tantalum(III) nitride (TaN) (P-62m), O bound to the N vacancy, O in 5-fold Ta coordination | DFT (r2SCAN) | q_Bader(O) -1.36 e | Bader atomic volume of oxygen 9.3 Å^3
gas-phase dissociative electron attachment e⁻ + AlMe(nPr) → AlMe + nPr⁻ | PBE0-D3(BJ)//ωB97X-D3(BJ) (remark: not checked against measurements) | minimum energy thermochemically required for the reaction at 0 K 1.92 eV
reaction of [Hg(H2O)6]²⁺ with SO4²⁻ in water to give [Hg(SO4)(H2O)5] and H2O, ligand, in any protonation state: sulfate | r²SCAN-D4/SMD//B3LYP-D4 with no outer waters (remark: the same calculation in ωB97M-V/SMD missed its lab check; the method's mean absolute error on like measurements is 8.8 log units) | log10 of the association constant at 25 °C 12.2
F atom loss from gaseous SeO2F2 to form SeO2F | B2GP-PLYP-D3(BJ)//ωB97X-D3(BJ) (remark: not checked against measurements) | BDE at 0 K 3.31 eV
amorphous HfO2 with 6.7 OH per nm², reaction C6H15OSi* + H* → C6H16OSi at a full inhibitor layer of butyl(dimethylamino)dimethylsilane (bound by SiMe2(nBu)(NMe2) + H* → SiC6H15* + C2H7N; 2.5 per nm²), 1.19 nm² cell | transition-state theory on r²SCAN+rVV10 (remark: this method missed its lab check on layers' densities and losses; one patch of a glass that a learned potential made; other bonds change too) | Arrhenius-form activation energy for release of the gaseous product from the surface at 250 °C 1.38 eV | base-10 logarithm of the Arrhenius A factor for release of the gaseous product from the surface, in s⁻¹, at 250 °C 20.2 | log10 k_des (k_des in s⁻¹) for the gaseous product at 250 °C 7.0
elemental ruthenium (Ru) (P63/mmc), (0001) cleavage through a layer of substitutional Al on Ru sites, aluminum sheet concentration 3.95/nm², equivalent to 1 in every 4 primitive planar cells, neutral supercell, split at an interlayer distance of 2.13 Å | DFT (r2SCAN) (remark: this method missed its lab check) | segregation energy per Al atom from the bulk to the relaxed fracture surface (negative for an embrittler) -0.86 eV | relaxed (W_sep − W_sep,pure)/W_sep,pure -9.5 %
H2Se on clean CoSi2(111) with a Si-Co-Si trilayer termination, adsorbed as the whole molecule, 0.91 per square nanometre | RPBE (remark: at best metastable, as a reacted form is lower in r2SCAN+rVV10) | d_min(Se_ads-Co_surf) 2.44 angstrom
BHOC(CH3)(CHC(CH3)(O))* → BOC(CH3)(CHC(CH3)(O))* + H* on Ni(111) | harmonic transition-state theory on RPBE//rev-vdW-DF2 | log10(k_f/s⁻¹) at 200 °C 11.6 | log10(k_f/s⁻¹) at 300 °C 12.1 | log10(k_f/s⁻¹) at 400 °C 12.4 | log10(k_rev/s⁻¹) at 300 °C, per site at unit coverages 10.7
CH3CH(CH2)NCHCNC(CH2)CH3* → CH3C(CH2)NCCHN* + CH3CHCH2* reaction on nickel-terminated δ-Ni2Si(100) (axes b < a < c) | optB88-vdW//rev-vdW-DF2 (remark: not checked against measurements) | ΔE_r (each adsorbed species calculated separately) -0.46 eV
bare (0001) face of beta-Si3N4, O atom (bonded to O, and to N of the surface) of intact adsorbed O2, 0.67 nm⁻² coverage | r²SCAN ΔSCF on r²SCAN+rVV10 geometries (remark: its lab check passed, but had no case like this; the surface is metastable, as it has a lower form; at best metastable, as a reacted form is lower; less sure, as electrons probably drifted into a level that the hole pulls down) | O 1s BE (vs. E_vac of the adsorbate-free surface, one-point calibration to experiment) 539.53 eV
CCHCHC(C)CHC/Rh(211) adsorption system | optB88-vdW//rev-vdW-DF2 (remark: the same calculation in rev-vdW-DF2 missed its lab check) | formation energy referenced to gas-phase CH4 and H2 7.11 eV
amorphous In-Zn oxide (In:Zn = 1:3), Zn atom (bonded to 4 O; 3.06 Å from the defect) at an O vacancy (charge +2; the missing O was bonded to 1 In and 3 Zn; nearest metals In at 2.1 Å, Zn at 2.3 Å, Zn at 2.7 Å, Zn at 3.1 Å and Zn at 3.2 Å) | DFT (r2SCAN) (remark: such values missed their lab check; a learned potential made the glass) | ⁶⁷Zn NQCC (C_Q) 15.7 MHz | η_Q 0.73